Computed values

r2SCAN predicts that Al₂O₃ with a crystalline Hf₃MoC₄ overlayer (remark: a learned potential made the glass; this method failed its lab check) has an effective work function of the metal on the dielectric of 3.920 eV.

r2SCAN gives Al₂O₃ with a crystalline W₃V overlayer, with 2 O/nm² at the interface (remark: a learned potential made the glass; this method failed its lab check) an effective work function of the metal on the dielectric of 4.455 eV.